| compound | space group | functional | result |
|---|---|---|---|
| Na$_2$PdTeO$_6$ | P$\bar{3}$1c, #163 | DFT (r2SCAN) | Te–O nearest-neighbor distance 1.95 Å; Pd–O nearest-neighbor distance 2.00 Å; Na–O nearest-neighbor distance 2.27 Å |
| Gd$_3$MoO$_7$ | P2$_1$2$_1$2$_1$, #19 | r²SCAN+U | Mo–O nearest-neighbor distance 1.84 Å; Gd–O nearest-neighbor distance 2.23 Å |
| ScAgZnIn | F$\bar{4}$3m, #216 | DFT (r2SCAN) | Ag–In nearest-neighbor distance 2.89 Å; Sc–Ag nearest-neighbor distance 2.89 Å; Zn–In nearest-neighbor distance 2.89 Å |
| TbMoO4F | #14 | DFT (r2SCAN) | Mo–O nearest-neighbor distance 1.73 Å; Tb–F nearest-neighbor distance 2.23 Å |
| Sr4Bi2O | I4mm | r²SCAN+rVV10 | Sr–O nearest-neighbor distance 2.50 Å; Sr–Bi nearest-neighbor distance 3.33 Å |
| HfCu$_6$Si$_2$ | P4/mmm, #123 | DFT (r2SCAN) | minimum Si–Si interatomic distance 2.29 Å; Cu–Si nearest-neighbor distance 2.31 Å; minimum Cu–Cu interatomic distance 2.54 Å; Hf–Si nearest-neighbor distance 2.85 Å |
| ZrSnSi$_2$O$_7$ | C2, #5 | DFT (r2SCAN) | Si–O nearest-neighbor distance 1.63 Å; Zr–O nearest-neighbor distance 2.05 Å; Sn–O nearest-neighbor distance 2.23 Å |
| Ga$_4$AlSb$_5$ | R3m, #160 | r²SCAN+rVV10 | Ga–Sb nearest-neighbor distance 2.64 Å; Al–Sb nearest-neighbor distance 2.65 Å |
| Rh$_4$Cu$_2$B$_3$ | Amm2, #38 | DFT (r2SCAN) | Rh–B nearest-neighbor distance 2.08 Å; minimum Cu–Cu interatomic distance 2.44 Å |
| Na$_2$Cu(CO$_3$)$_2$·3H$_2$O | P2$_1$/c, #14 | r²SCAN+rVV10 | H–O nearest-neighbor distance 0.97 Å; C–O nearest-neighbor distance 1.25 Å; Cu–O nearest-neighbor distance 1.94 Å; Na–O nearest-neighbor distance 2.32 Å |
| Yb$_3$GeO | Pnma, #62 | DFT (r2SCAN) | Yb–O nearest-neighbor distance 2.36 Å; Yb–Ge nearest-neighbor distance 2.95 Å |
| SrPdCl$_6$ | R$\bar{3}$m, #166 | r²SCAN+rVV10 | Pd–Cl nearest-neighbor distance 2.32 Å; Sr–Cl nearest-neighbor distance 3.06 Å |
| CrPd$_{14}$Ge | P4/mmm, #123 | DFT (r2SCAN) | Pd–Ge nearest-neighbor distance 2.71 Å; minimum Pd–Pd interatomic distance 2.71 Å; Cr–Pd nearest-neighbor distance 2.72 Å |
| EuAg$_2$ | Imma, #74 | DFT (r2SCAN) | minimum Ag–Ag interatomic distance 2.78 Å; Eu–Ag nearest-neighbor distance 3.28 Å |
| Nb$_3$W$_2$B$_6$ | Cmmm, #65 | DFT (r2SCAN) | minimum B–B interatomic distance 1.82 Å; Nb–B nearest-neighbor distance 2.36 Å; W–B nearest-neighbor distance 2.36 Å |
| YNiCu$_{11}$ | C2/m, #12 | DFT (r2SCAN) | minimum Cu–Cu interatomic distance 2.39 Å; Ni–Cu nearest-neighbor distance 2.39 Å; Y–Cu nearest-neighbor distance 2.96 Å |
| KMgNiIO$_6$ | P312, #149 | DFT (r2SCAN) | I–O nearest-neighbor distance 1.90 Å; Mg–O nearest-neighbor distance 2.08 Å; Ni–O nearest-neighbor distance 2.08 Å; K–O nearest-neighbor distance 2.85 Å |
| Ca$_2$MgZn$_2$ | C2/c, #15 | DFT (r2SCAN) | minimum Zn–Zn interatomic distance 2.51 Å; Mg–Zn nearest-neighbor distance 2.83 Å; Ca–Zn nearest-neighbor distance 3.20 Å |
| Ca2CuAu3Zn4 | P-4m2 | DFT (r2SCAN) | Au–Zn nearest-neighbor distance 2.54 Å; Cu–Zn nearest-neighbor distance 2.54 Å; Ca–Au nearest-neighbor distance 3.16 Å |
| Y$_5$Ni$_2$Te$_2$ | Cmcm, #63 | r²SCAN+rVV10 | minimum Ni–Ni interatomic distance 2.44 Å; Y–Ni nearest-neighbor distance 2.84 Å; Y–Te nearest-neighbor distance 3.13 Å |
| Ba$_4$AsSe$_2$I | P2/m, #10 | r²SCAN+rVV10 | Ba–Se nearest-neighbor distance 3.24 Å; Ba–As nearest-neighbor distance 3.28 Å; Ba–I nearest-neighbor distance 3.47 Å |
| LaMgNiGe$_2$ | P4/nmm, #129 | DFT (r2SCAN) | Ni–Ge nearest-neighbor distance 2.40 Å; Mg–Ge nearest-neighbor distance 2.77 Å; La–Ge nearest-neighbor distance 3.17 Å |
| C$_{16}$H$_{13}$AuCl$_4$N$_2$ | Pc, #7 | r²SCAN+rVV10 | H–C nearest-neighbor distance 1.08 Å; N–H nearest-neighbor distance 1.09 Å; N–C nearest-neighbor distance 1.33 Å; minimum C–C interatomic distance 1.38 Å; Au–Cl nearest-neighbor distance 2.30 Å |
| Y$_2$ScPt$_9$ | P4/mmm, #123 | DFT (r2SCAN) | minimum Pt–Pt interatomic distance 2.80 Å; Sc–Pt nearest-neighbor distance 2.80 Å; Y–Pt nearest-neighbor distance 2.87 Å |
| SbSF | Pnma | r²SCAN+rVV10 | Sb–F nearest-neighbor distance 2.29 Å; Sb–S nearest-neighbor distance 2.50 Å |
| YCuP | P-6m2 | DFT (r2SCAN) | Cu–P nearest-neighbor distance 2.26 Å; Y–P nearest-neighbor distance 3.01 Å |
| BaYBS$_4$ | P2$_1$/m, #11 | DFT (r2SCAN) | B–S nearest-neighbor distance 1.93 Å; Y–S nearest-neighbor distance 2.72 Å; Ba–S nearest-neighbor distance 3.11 Å |
| Ag3BS4 | Pmn21 | DFT (r2SCAN) | B–S nearest-neighbor distance 1.90 Å; Ag–S nearest-neighbor distance 2.46 Å |
| Ba$_2$IF$_3$ | P$\bar{3}$m1, #164 | DFT (r2SCAN) | Ba–F nearest-neighbor distance 2.61 Å; minimum F–F interatomic distance 2.86 Å; Ba–I nearest-neighbor distance 3.68 Å |
| MgAlSi | P4/nmm, #129 | DFT (r2SCAN) | Al–Si nearest-neighbor distance 2.58 Å; Mg–Si nearest-neighbor distance 2.70 Å |
| WCr$_3$B$_4$ | Imm2, #44 | DFT (r2SCAN) | minimum B–B interatomic distance 1.80 Å; Cr–B nearest-neighbor distance 2.18 Å; W–B nearest-neighbor distance 2.25 Å |
| Sc$_6$SiAs$_2$S$_3$ | C2/m, #12 | DFT (r2SCAN) | Sc–Si nearest-neighbor distance 2.64 Å; Sc–As nearest-neighbor distance 2.67 Å; Sc–S nearest-neighbor distance 2.67 Å |